DFT results

r2SCAN+rVV10 run on Ag₄MnTe₄ (I4̄2m) finished: mean Bader basin volume (Ag) = 23.7 Å³, mean Bader basin volume (Mn) = 14.7 Å³, mean Bader basin volume (Te) = 36.4 Å³